Calculated properties

Si (silicon), interstitial hydrogen complexed with substitutional palladium, Cs geometry, charge q = +1 by PBEsol at r²SCAN's lattice => bond length r(H–Si) at the defect centre (64-site cell, one-point Brillouin-zone sampling) 1.653 Å
4H-SiC (P63mc), Si on C's site next to interstitial H, 4H polytype, charge -1, Cs symmetry by PBEsol at r²SCAN's lattice => shortest H–Si bond length at the defect 1.584 Å
hafnon (hafnium silicate), interstitial hydrogen complexed with interstitial hydrogen, q = -2, point group C2 by PBEsol at r²SCAN's lattice => 2nd shortest H–Si bond length at the defect 1.585 Å, shortest H–Si bond length at the defect 1.585 Å